First-principles data

When tetrakis(dimethylamido)hafnium adsorbed on a full inhibitor layer of iodoethane (bound by EtI → C2H4* + I* + ½ H2; 2.5 per nm²) on bare Ru(0001) (1.57 nm² cell) is calculated with transition-state theory on optB88-vdW//r2SCAN+rVV10 (remark: not checked against measurements; with estimated vibrations), the Arrhenius activation energy Ea,des for desorption of the intact molecule, T = 250 °C is 0.96 eV, the lg(k_des/s⁻¹), molecular desorption, T = 150 °C is 7.6, the lg(k_des/s⁻¹), molecular desorption, T = 250 °C is 9.8 and the lg(k_des/s⁻¹), molecular desorption, T = 350 °C is 11.3.
When bis(ethylcyclopentadienyl)ruthenium adsorbed on a full inhibitor layer of acetylacetone (enol) (bound by Hacac → C5H7O2* + ½ H2; 3.3 per nm²), less one molecule per cell, on bare Mo(110) (1.54 nm² cell) is calculated with transition-state theory on optB88-vdW//r2SCAN+rVV10 (remark: not checked against measurements; with estimated vibrations), the Arrhenius activation energy Ea,des for desorption of the intact molecule, T = 250 °C is 0.87 eV, the lg(k_des/s⁻¹), molecular desorption, T = 150 °C is 7.9, the lg(k_des/s⁻¹), molecular desorption, T = 250 °C is 9.9 and the lg(k_des/s⁻¹), molecular desorption, T = 350 °C is 11.2.
When tris(tert-butoxy)(hydroxy)silane adsorbed on amorphous SiO2 with 4.1 OH per nm² (1.45 nm² cell) is calculated with transition-state theory on r2SCAN+rVV10 (remark: not checked against measurements; one patch of a glass that a learned potential made; the slab has a lower form), the Arrhenius activation energy Ea,des for desorption of the intact molecule, T = 250 °C is 1.45 eV, the log10 of the pre-exponential for desorption of the adsorbed molecule without reaction, in s⁻¹, at 250 °C is 19.8, the lg(k_des/s⁻¹), molecular desorption, T = 150 °C is 2.5, the lg(k_des/s⁻¹), molecular desorption, T = 250 °C is 5.8, the lg(k_des/s⁻¹), molecular desorption, T = 350 °C is 8.0 and the lg(k_des/s⁻¹), molecular desorption, T = 450 °C is 9.6.
When HfCl4 adsorbed on hydroxylated monoclinic HfO2(-111), with 2.3 terminal OH and 2.3 bridging OH per nm² (1.31 nm² cell) is calculated with transition-state theory on ωB97M-V//r2SCAN+rVV10 (remark: not checked against measurements), the Arrhenius activation energy Ea,des for desorption of the intact molecule, T = 250 °C is 3.09 eV, the lg(k_des/s⁻¹), molecular desorption, T = 150 °C is -19.1, the lg(k_des/s⁻¹), molecular desorption, T = 250 °C is -12.0, the lg(k_des/s⁻¹), molecular desorption, T = 350 °C is -7.3 and the lg(k_des/s⁻¹), molecular desorption, T = 450 °C is -3.9.
When HfCl4 adsorbed on clean rhodium (111) surface (slab cell with a surface area of 0.99 nm²) is calculated with transition-state theory on r2SCAN+rVV10 (remark: r2SCAN+rVV10's magnetism here may be an artefact), the Arrhenius activation energy Ea,des for desorption of the intact molecule, T = 250 °C is 2.57 eV, the log10 of the pre-exponential for desorption of the adsorbed molecule without reaction, in s⁻¹, at 250 °C is 17.1, the lg(k_des/s⁻¹), molecular desorption, T = 150 °C is -13.5, the lg(k_des/s⁻¹), molecular desorption, T = 250 °C is -7.7, the lg(k_des/s⁻¹), molecular desorption, T = 350 °C is -3.7 and the lg(k_des/s⁻¹), molecular desorption, T = 450 °C is -0.9.
We ran transition-state theory on r2SCAN+rVV10 on MoCl5 adsorbed on NH2/NH3-terminated AlN(0001), with NH2 on 3/4 and NH3 on 1/4 of the topmost Al atoms (slab cell with a surface area of 1.00 nm²) (remark: not checked against measurements; includes a surface proton's move; the polar slab has an unscreened field) and found that its Arrhenius activation energy Ea,des for desorption of the intact molecule, T = 250 °C is 1.25 eV, its log10 of the pre-exponential for desorption of the adsorbed molecule without reaction, in s⁻¹, at 250 °C is 19.5, its lg(k_des/s⁻¹), molecular desorption, T = 150 °C is 4.6, its lg(k_des/s⁻¹), molecular desorption, T = 250 °C is 7.5, its lg(k_des/s⁻¹), molecular desorption, T = 350 °C is 9.4 and its lg(k_des/s⁻¹), molecular desorption, T = 450 °C is 10.8.
When Mo(CO)6 adsorbed on a full inhibitor layer of hexafluoroacetylacetone (enol) (bound by Hhfac + OH* → C5HO2F6* + H2O; 2.7 per nm²), less one molecule per cell, on a-Al2O3 slab with 7.2 surface OH per nm² (slab cell with a surface area of 1.11 nm²) is calculated with transition-state theory on ωB97M-V//r2SCAN+rVV10 (remark: not checked against measurements; one patch of a glass that a learned potential made; the slab has a lower form; with estimated vibrations), the Arrhenius activation energy Ea,des for desorption of the intact molecule, T = 250 °C is 0.48 eV, the lg(k_des/s⁻¹), molecular desorption, T = 150 °C is 10.7, the lg(k_des/s⁻¹), molecular desorption, T = 250 °C is 11.8 and the lg(k_des/s⁻¹), molecular desorption, T = 350 °C is 12.5.
We ran transition-state theory on r2SCAN+rVV10 on WOCl4 adsorbed on bare TiN(100) (1.16 nm² cell) (remark: not checked against measurements) and found that its Arrhenius activation energy Ea,des for desorption of the intact molecule, T = 250 °C is 4.99 eV, its log10 of the pre-exponential for desorption of the adsorbed molecule without reaction, in s⁻¹, at 250 °C is 18.6, its lg(k_des/s⁻¹), molecular desorption, T = 150 °C is -40.9, its lg(k_des/s⁻¹), molecular desorption, T = 250 °C is -29.5, its lg(k_des/s⁻¹), molecular desorption, T = 350 °C is -21.8 and its lg(k_des/s⁻¹), molecular desorption, T = 450 °C is -16.2.
We ran transition-state theory on rev-vdW-DF2//r2SCAN+rVV10 on bis(tert-butylimido)bis(dimethylamido)molybdenum adsorbed on clean TiSi2(001) with the C54 structure (slab cell with a surface area of 1.57 nm²) (remark: not checked against measurements; includes a rearrangement of the surface; the adsorbed molecule has a nearly broken bond; the slab has a lower form) and found that its Arrhenius activation energy Ea,des for desorption of the intact molecule, T = 250 °C is 3.30 eV, its lg(k_des/s⁻¹), molecular desorption, T = 150 °C is -14.8, its lg(k_des/s⁻¹), molecular desorption, T = 250 °C is -7.2, its lg(k_des/s⁻¹), molecular desorption, T = 350 °C is -2.2 and its lg(k_des/s⁻¹), molecular desorption, T = 450 °C is 1.5.
We ran transition-state theory on HSE06-D3(BJ)//r2SCAN+rVV10 on H2 adsorbed on β-Si3N4(0001) with 6.0 OH and 6.0 NH per nm², carrying the product of O-H* + Ru(EtCp)2 → O-Ru(EtCp)* + EtCpH (slab cell with a surface area of 1.50 nm²) (remark: not checked against measurements; includes a rearrangement of the surface; the slab has a lower form) and found that its Arrhenius activation energy Ea,des for desorption of the intact molecule, T = 250 °C is 0.38 eV, its lg(k_des/s⁻¹), molecular desorption, T = 150 °C is 10.6, its lg(k_des/s⁻¹), molecular desorption, T = 250 °C is 11.5, its lg(k_des/s⁻¹), molecular desorption, T = 350 °C is 12.1 and its lg(k_des/s⁻¹), molecular desorption, T = 450 °C is 12.5.
When pentakis(dimethylamido)tantalum adsorbed on a full inhibitor layer of acetylacetone (enol) (bound by Hacac → C5H7O2* + ½ H2; 2.7 per nm²), less one molecule per cell, on clean tungsten (110) surface (slab cell with a surface area of 1.48 nm²) is calculated with transition-state theory on optB88-vdW//r2SCAN+rVV10 (remark: not checked against measurements; with estimated vibrations), the Arrhenius activation energy Ea,des for desorption of the intact molecule, T = 250 °C is 1.08 eV, the lg(k_des/s⁻¹), molecular desorption, T = 150 °C is 6.7, the lg(k_des/s⁻¹), molecular desorption, T = 250 °C is 9.2 and the lg(k_des/s⁻¹), molecular desorption, T = 350 °C is 10.9.
We ran transition-state theory on r2SCAN+rVV10 on HfCl4 adsorbed on a full inhibitor layer of trimethoxy(propyl)silane (bound by Si(nPr)(OMe)3 + H* → SiC5H13O2* + CH4O; 1.6 per nm²) on a-Ta2O5 slab with 4.7 surface OH per nm² (slab cell with a surface area of 1.27 nm²) (remark: not checked against measurements; one patch of a glass that a learned potential made; the slab has a lower form; with estimated vibrations) and found that its Arrhenius activation energy Ea,des for desorption of the intact molecule, T = 250 °C is 1.44 eV, its log10 of the pre-exponential for desorption of the adsorbed molecule without reaction, in s⁻¹, at 250 °C is 17.1, its lg(k_des/s⁻¹), molecular desorption, T = 150 °C is -0.1, its lg(k_des/s⁻¹), molecular desorption, T = 250 °C is 3.2 and its lg(k_des/s⁻¹), molecular desorption, T = 350 °C is 5.4.